First-principles data

CuLaP (P6₃/mmc), at the lattice parameters of LaRhP by HSE06 (remark: doubtful: the average over energy may be far from the value at the Fermi level itself, and can even change the other way) -> electronic DOS in a window of about ±0.2 eV centered on the Fermi energy 0.683 states/eV per atom
CrMo₂Ti (P4/mmm) by HSE06 -> electronic DOS in a window of about ±0.2 eV centered on the Fermi energy 0.614 states/eV per atom, average vF 5.934 10⁵ m/s, Voigt–Reuss–Hill shear modulus 89.67 GPa, VRH Young's modulus 237.7 GPa, elastic stiffness c11 385.9 GPa, elastic stiffness c12 182.2 GPa
Cu₄CaP₂ (R3̄m) by GGA-PBEsol -> electronic DOS in a window of about ±0.2 eV centered on the Fermi energy 0.213 states/eV per atom
SiGe (R3), at 5 GPa by GAM -> electronic DOS in a window of about ±0.2 eV centered on the Fermi energy 0.093 states/eV per atom
Ge₃Si₂C (P3m1), (101̄0) biaxial strain, ε = -1% by r²SCAN -> electronic DOS in a window of about ±0.2 eV centered on the Fermi energy 0.061 states/eV per atom, strain energy 2.462 meV/atom, avg. in-plane stress (+ = tension) -2.215 GPa
Pt₃Mo (I4/mmm) by r²SCAN -> electronic DOS in a window of about ±0.2 eV centered on the Fermi energy 0.718 states/eV per atom, average vF 4.584 10⁵ m/s
Mn₂P (I4/mcm), shear strain of +3.6% between the [001] and [110] directions by optB86b-vdW -> electronic DOS in a window of about ±0.2 eV centered on the Fermi energy 1.217 states/eV per atom, strain energy 4.098 meV/atom, σ_shear 3.325 GPa
Ni₅Ta (F4̄3m), +2.4% axial strain along [111] at fixed cross-section by optB88-vdW -> electronic DOS in a window of about ±0.2 eV centered on the Fermi energy 0.764 states/eV per atom
Al₄W₂Sc (I4/mmm) by HSE06 -> electronic DOS in a window of about ±0.2 eV centered on the Fermi energy 0.356 states/eV per atom
Zr₂ScMg (P4mm) by MS0 -> electronic DOS in a window of about ±0.2 eV centered on the Fermi energy 1.147 states/eV per atom, average vF 2.031 10⁵ m/s
Pd3Ag (Pm-3m), -2.25% biaxial strain in the (001) plane by optB88-vdW -> electronic DOS in a window of about ±0.2 eV centered on the Fermi energy 1.063 states/eV per atom, avg. in-plane stress (+ = tension) -3.773 GPa
Sb2Te (P4/nmm) by HSE06+D3(BJ) -> electronic DOS in a window of about ±0.2 eV centered on the Fermi energy 0.392 states/eV per atom
Ti2Si2TeSe (P4mm) by LDA+SOC -> electronic DOS in a window of about ±0.2 eV centered on the Fermi energy 0.214 states/eV per atom
Sn₂InTi₆ (P6̄2m) by r²SCAN -> electronic DOS in a window of about ±0.2 eV centered on the Fermi energy 0.758 states/eV per atom
AuMoTiHf (P4mm) by PBEsol+SOC (remark: doubtful) -> electronic DOS in a window of about ±0.2 eV centered on the Fermi energy 0.789 states/eV per atom
Ti₃TaSi₄ (Pm) by optB88-vdW -> electronic DOS in a window of about ±0.2 eV centered on the Fermi energy 0.515 states/eV per atom